Q: What does OFR2 give for MnAl12 (space group Im-3) (P = 5 GPa)?
A: The mean atomic volume is 15 Å³ per atom.

Task: estimate the rev-vdW-DF2 result for NbSn2SSe5 (space group P3m1).
Answer: mean atomic volume 24 Å³ per atom

Task: estimate the PBEsol result for In2Ga5P6Sb (space group R3m).
Answer: mean atomic volume 23 Å³ per atom

Task: estimate the revTPSS result for Ru3Ga (space group Pm-3m).
Answer: mean atomic volume 14 Å³ per atom

Q: What does r2SCAN give for MoCu3S4 (space group Ima2)?
A: The mean atomic volume is 19 Å³ per atom.

Q: What does r2SCAN give for ZnGa2Se4 (zinc gallium selenide) (space group Fd-3m)?
A: The mean atomic volume is 22 Å³ per atom.

Task: estimate the CHGNet 0.3.0 (machine-learned potential) result for BaRu2SiP (space group I4mm) (-3% uniaxial strain parallel to [001]).
Answer: mean atomic volume 21 Å³ per atom

Q: What does r2SCAN give for BaCdMnO4 (space group Fmm2)?
A: The mean atomic volume is 13 Å³ per atom.

Task: estimate the PET-OMat-S (machine-learned potential) result for D022 TiAl3 (space group I4/mmm).
Answer: mean atomic volume 16 Å³ per atom

Q: What does r²SCAN+D3(BJ) give for TaNbSe (space group P4mm) (P4mm order with 27% unlike pairs)?
A: The mean atomic volume is 19 Å³ per atom.

Q: What does PBEsol give for ScHfYTi5 (space group Amm2)?
A: The mean atomic volume is 19 Å³ per atom.

Task: estimate the LDA result for In2GeF4 (space group I4/mmm).
Answer: mean atomic volume 16 Å³ per atom

Task: estimate the PBEsol result for SrPS4 (space group P-1).
Answer: mean atomic volume 24 Å³ per atom

Task: estimate the vdW-DF2 result for InTi4NiSe8 (space group F-43m) (remark: doubtful).
Answer: mean atomic volume 24 Å³ per atom

Task: estimate the rigid-ion Morse (force field) result for Mg2TiGeO6 (space group C2/m).
Answer: mean atomic volume 10 Å³ per atom

Task: estimate the PBEsol result for Fe2CoNi (space group P4/mmm) (-3% biaxial strain in the (110) plane).
Answer: mean atomic volume 11 Å³ per atom